{"compound": "AlB2-type MgB2", "space_group": "P6/mmm", "system": "(10-11) surface, 6.3 Å film", "method": "HSEsol", "calculated band gap [eV]": 0.00, "experimental value": "bulk MgB2 (P6/mmm): band gap 0 eV (a metal, no gap)"}
{"compound": "Cu2Sb-type MnAlGe", "space_group": "P4/nmm", "system": "Ga replacing Al (GaAl), 1 in 8", "method": "PET-OMat-S (machine-learned potential)", "substitution energy [eV]": 0.28}
{"compound": "Hg2SeTe", "space_group": "Pmn21", "system": "(100) surface, 13.4 Å film", "method": "DFT-HSE06", "ionization potential [eV]": 5.49}
{"compound": "CdZn4S2Se3", "space_group": "Imm2", "system": "(100) face, 3.9 Å film", "method": "DFT-PBEsol", "electron affinity [eV]": 3.47}
{"compound": "Fe4Al3Si", "space_group": "P4/mmm", "system": "Ge substituting for Al (14-fold site), 1 in 12", "method": "DFT-PBEsol", "density of states within about 0.4 eV of the Fermi level [states/eV per atom]": 0.952, "spin polarisation near the Fermi level [%]": -34.97, "net spin moment of the cell [μB]": 5.478, "largest spin moment on one atom [μB]": 0.677}
{"compound": "Y3Sc3C2", "space_group": "C2", "method": "DFT-PBEsol", "remark": "doubtful: it relaxed to a cell whose proportions differ from the given one's by over 8%", "bulk modulus [GPa]": 64}
{"compound": "Pt7In", "space_group": "Fm-3m", "system": "Ag replacing In (AgIn), 1 in 4", "method": "PET-OMAD-S (machine-learned potential)", "substitution energy [eV]": 1.36}
{"compound": "CaMg2Y3", "space_group": "P4/mmm", "method": "DFT-PBEsol", "volume [Å³ per atom]": 29.4}
{"compound": "Cs4HF3", "space_group": "Pm-3m", "system": "O replacing F (OF), 1 in 12", "method": "DD-RSH-CAM", "remark": "doubtful", "calculated widest gap near the Fermi level [eV]": 4.641}
{"compound": "In8Te3Se4S", "space_group": "P3m1", "system": "neutral Te vacancy (VTe) (site 3 of 3), 48-atom cell", "method": "HISS+SOC", "calculated widest gap near the Fermi level [eV]": 0.828, "calculated gap between filled and empty levels [eV]": 0.828}
{"compound": "Mg3Sn5O8", "space_group": "Pm", "system": "neutral Sn vacancy (site 3 of 5), 32-atom cell, from the pure elements", "method": "MACE-MPA-0+D3(BJ) (machine-learned potential)", "defect formation energy [eV]": 1.72}
{"compound": "TiTaMo2", "space_group": "Cmcm", "method": "DFT-r2SCAN", "lattice constant a [Å]": 6.371, "lattice constant b [Å]": 8.979, "lattice constant c [Å]": 4.532, "density [g/cm³]": 10.78, "mean distance to the nearest neighbour [Å]": 2.742, "shortest distance between two atoms [Å]": 2.742}
{"compound": "HfVS2Se2", "space_group": "Pm", "method": "DFT (LDA)", "density of states within about 0.2 eV of the Fermi level [states/eV per atom]": 0.539, "spin polarisation near the Fermi level [%]": 78.60, "largest spin moment on one atom [μB]": 1.019}
{"compound": "Hf2VC3", "space_group": "P-3m1", "method": "DFT-HSE06", "calculated band gap [eV]": 0.00}
{"compound": "MgLaZn", "space_group": "P-62m", "system": "(10-10) face, 12.7 Å film", "method": "DFT-PBEsol", "work function [eV]": 2.88}
{"compound": "BaSr3Zn2", "space_group": "C2/m", "system": "neutral H in an interstitial position (H_i), 36-atom cell", "method": "HSE12s", "density of states within about 0.4 eV of the Fermi level [states/eV per atom]": 0.993}
{"compound": "Ag3AsS4", "space_group": "Pmn2_1", "method": "DFT-PBEsol", "energy of formation [eV per atom]": -0.09}
{"compound": "Pb5SSe3Te", "space_group": "Cm", "system": "neutral Pb-on-Se antisite (site 1 of 3), 30-atom cell", "method": "DFT-r2SCAN", "mean outward shift of the defect site's first shell of neighbours [Å]": 0.065, "largest shift of a host atom [Å]": 0.105}
{"compound": "BaYF5", "space_group": "C2/c", "system": "Cd substituting for Y, 1 in 4", "method": "DFT-r2SCAN", "net spin moment of the cell [μB]": 1, "largest spin moment on one atom [μB]": 0.459}
{"compound": "tialite (Al2TiO5)", "system": "Ni replacing Al (NiAl), 12.5% Ni", "method": "DFT-HSE06", "calculated gap between filled and empty levels [eV]": 2.780, "net spin moment of the cell [μB]": 1, "largest spin moment on one atom [μB]": 0.894}
{"compound": "Zn2GeSiN4", "space_group": "Pm", "system": "neutral Si-on-Ge antisite, 32-atom cell, from the pure elements", "method": "DFT-PBEsol", "defect formation energy [eV]": -2.19}
{"compound": "InAl7P2As6", "space_group": "Pm", "system": "Pb replacing Al (PbAl) (site 6 of 7), 1 in 14", "method": "DFT-r2SCAN", "lattice constant a [Å]": 7.032, "lattice constant b [Å]": 4.041, "lattice constant c [Å]": 13.41, "mean distance from the doped site to its 4 nearest neighbours [Å]": 2.737, "change in volume per atom [%]": 2.414}
{"compound": "Ca4Sn3GeN8", "space_group": "R-3m", "system": "neutral Ca vacancy (VCa) (site 1 of 2), 32-atom cell", "method": "MS-B86bl", "net spin moment of the cell [μB]": 1.968, "largest spin moment on one atom [μB]": 0.126}
{"compound": "InGa4N5", "space_group": "Cm", "system": "Mn replacing Ga (MnGa) (site 3 of 4), 1 in 12", "method": "DFT-r2SCAN", "substitution energy [eV]": 1.22}